DFT results

rhombohedral RbBrCl2 in R-3m by r2SCAN+rVV10 -> bulk over shear modulus 2.08, longitudinal sound speed 2.91 km/s, transverse sound speed 1.58 km/s, mean sound speed 1.76 km/s, Debye temperature 170 K, minimum lattice thermal conductivity 0.36 W/(m K)
Ti5Ta5Nb2 in P-1 by r2SCAN meta-GGA (remark: metallic, and in good metals electrons carry most of the heat) -> bulk over shear modulus 3.57, longitudinal sound speed 4.49 km/s, transverse sound speed 2.03 km/s, mean sound speed 2.29 km/s, Debye temperature 261 K, minimum lattice thermal conductivity 0.70 W/(m K)
tetragonal Y2MnPd3Si4 in P-4m2 by r2SCAN meta-GGA (remark: metallic, and in good metals electrons carry most of the heat) -> bulk over shear modulus 1.94, longitudinal sound speed 5.74 km/s, transverse sound speed 3.18 km/s, mean sound speed 3.54 km/s, Debye temperature 410 K, minimum lattice thermal conductivity 1.0 W/(m K)
triclinic TiNb2O7 in P1 by r2SCAN meta-GGA -> bulk over shear modulus 2.50, longitudinal sound speed 7.72 km/s, transverse sound speed 3.94 km/s, mean sound speed 4.42 km/s, Debye temperature 554 K, minimum lattice thermal conductivity 1.5 W/(m K)
monoclinic CuPSe3 in C2/m by r2SCAN+rVV10 -> bulk over shear modulus 1.93, longitudinal sound speed 3.10 km/s, transverse sound speed 1.72 km/s, mean sound speed 1.91 km/s, Debye temperature 202 K, minimum lattice thermal conductivity 0.46 W/(m K)
monoclinic CrV2O5 in Cc by r2SCAN+U -> bulk over shear modulus 2.18, longitudinal sound speed 8.50 km/s, transverse sound speed 4.54 km/s, mean sound speed 5.07 km/s, Debye temperature 697 K, minimum lattice thermal conductivity 2.1 W/(m K)
orthorhombic Ba2GeO4 in Pna21 by r2SCAN meta-GGA -> bulk over shear modulus 2.14, longitudinal sound speed 4.34 km/s, transverse sound speed 2.33 km/s, mean sound speed 2.60 km/s, Debye temperature 301 K, minimum lattice thermal conductivity 0.76 W/(m K)
YCuSnS3 in Ama2 by r2SCAN meta-GGA -> bulk over shear modulus 1.89, longitudinal sound speed 4.01 km/s, transverse sound speed 2.24 km/s, mean sound speed 2.49 km/s, Debye temperature 264 K, minimum lattice thermal conductivity 0.60 W/(m K)
KBa2ReN4 in P21 by r2SCAN meta-GGA -> bulk over shear modulus 2.84, longitudinal sound speed 3.63 km/s, transverse sound speed 1.78 km/s, mean sound speed 2.00 km/s, Debye temperature 219 K, minimum lattice thermal conductivity 0.54 W/(m K)
orthorhombic YNi4Sn in Cmmm by r2SCAN meta-GGA (remark: metallic, and in good metals electrons carry most of the heat) -> bulk over shear modulus 2.22, longitudinal sound speed 5.38 km/s, transverse sound speed 2.85 km/s, mean sound speed 3.19 km/s, Debye temperature 385 K, minimum lattice thermal conductivity 1.0 W/(m K)
rhombohedral Mg4ZrTa3N8 in R-3m by r2SCAN meta-GGA (remark: metallic, and in good metals electrons carry most of the heat) -> bulk over shear modulus 1.41, longitudinal sound speed 7.25 km/s, transverse sound speed 4.37 km/s, mean sound speed 4.83 km/s, Debye temperature 655 K, minimum lattice thermal conductivity 1.8 W/(m K)
Sc4ZrSb5 in Immm by r2SCAN+rVV10 (remark: metallic, and in good metals electrons carry most of the heat) -> bulk over shear modulus 1.73, longitudinal sound speed 4.86 km/s, transverse sound speed 2.78 km/s, mean sound speed 3.08 km/s, Debye temperature 314 K, minimum lattice thermal conductivity 0.68 W/(m K)
orthorhombic BiO(NO3) in Aem2 by r2SCAN+rVV10 -> bulk over shear modulus 1.85, longitudinal sound speed 3.41 km/s, transverse sound speed 1.91 km/s, mean sound speed 2.13 km/s, Debye temperature 269 K, minimum lattice thermal conductivity 0.73 W/(m K)
monoclinic Ti6Rh2Al in C2/m by r2SCAN meta-GGA (remark: metallic, and in good metals electrons carry most of the heat) -> bulk over shear modulus 2.28, longitudinal sound speed 6.01 km/s, transverse sound speed 3.16 km/s, mean sound speed 3.54 km/s, Debye temperature 420 K, minimum lattice thermal conductivity 1.1 W/(m K)
monoclinic Ba4Mg3Ag2 in C2/m by r2SCAN meta-GGA (remark: metallic, and in good metals electrons carry most of the heat) -> bulk over shear modulus 2.13, longitudinal sound speed 2.53 km/s, transverse sound speed 1.36 km/s, mean sound speed 1.52 km/s, Debye temperature 135 K, minimum lattice thermal conductivity 0.26 W/(m K)
rhombohedral Nb2Ru3Ge2 in R3m by r2SCAN meta-GGA -> bulk over shear modulus 2.37, longitudinal sound speed 6.07 km/s, transverse sound speed 3.16 km/s, mean sound speed 3.53 km/s, Debye temperature 419 K, minimum lattice thermal conductivity 1.1 W/(m K)